DFT results

Compound, Symmetry, Functional, Remark, Mixing enthalpy with respect to R-3m MgCN2 and R-3m MgGeN2 [meV/atom]
monoclinic Mg3Ge2CN6, No. 12, LDA, doubtful: the cell and its end members may not have kept one structure, 410.6
monoclinic Mg3GeC2N6, No. 12, WC, doubtful: it includes the strain energy of another functional's geometry, 228.0